r2SCAN ΔSCF on r2SCAN+rVV10 geometries predicts that an In atom (bonded to 3 C, and to O of the surface) of intact adsorbed InEt3 on pristine surface of amorphous InGaZnO4 (surface coverage 0.86 nm⁻²) (remark: not checked against measurements; one small patch, and a learned potential made the glass; at best metastable, as a reacted form is lower) has a core-level In 3d5/2 binding-energy shift (relative to In bonded to 3 C in gaseous InEt3) of -0.60 eV, an initial-state part of the In 3d5/2 shift (relative to In bonded to 3 C in gaseous InEt3) of 0.53 eV and a final-state (screening) part of the In 3d5/2 shift (relative to In bonded to 3 C in gaseous InEt3) of -1.13 eV.

PBEsol ΔSCF on r2SCAN+rVV10 geometries gives a surface In atom (bonded to 5 O, and to O of the adsorbate; 1.7 Å below the adsorbate-free surface's top heavy atom; one of 2 alike) beside the adsorbed product of the step O-H* + MoO2Cl2 → O-MoO2Cl* + HCl on hydroxylated bixbyite In2O3(111), with 3.4 bridging OH per nm² (coverage 0.56 per nm²) (remark: its lab check passed, but had no case like this; the product may have lower forms) a ΔBE(In 3d5/2) vs. the substrate peak of 0.31 eV.